compound, symmetry, theory, elastic Debye temperature θD [K]
tetragonal Hf2MnIn, No. 123, DFT (r2SCAN), 281.9
Cs2MgPb, Cmcm, DFT (r2SCAN), 96.79
tetragonal Cd2SeTe, No. 115, PET-MAD-S 1.6+D3(BJ) (machine-learned potential), 163.4
monoclinic Ba2Zn2In, No. 15, DFT (r2SCAN), 161.4
orthorhombic AuGa, No. 62, DFT (r2SCAN), 217.0
monoclinic Na2H2Te, No. 15, AM05, 219.4
monoclinic RuAg3Cu4, No. 10, DFT (PBEsol), 326.8
tetragonal Zn2SeO, No. 115, PBEsol+U, 329.4